Simulation summary

| Formula | Case | Theory | Remark | Result |
|---|---|---|---|---|
| parallel bilayer of H-MoTe2 midway between AbA BcB and AbA CaC stacking | out-of-plane pressure of 8 GPa, stacking labeled bottom to top, anions in uppercase | HSE06-D3(BJ) on r²SCAN+rVV10 geometries | not checked against measurements; sensitive to the layer spacing, which this method didn't relax | energy (enthalpy) difference with respect to the AbA BcB configuration 125.52 meV per unit cell |
| 0°-aligned MoSe₂/MoSe₂ bilayer with both layers on AbA sites | out-of-plane pressure of 1 GPa, stacking labeled bottom to top, anions in uppercase | optB86b-vdW | not checked against measurements; sensitive to the choice of valence shells | energy (enthalpy) difference with respect to the AbA BcB configuration 110.32 meV per unit cell; van der Waals gap (distance between facing atomic planes) 3.649 angstrom |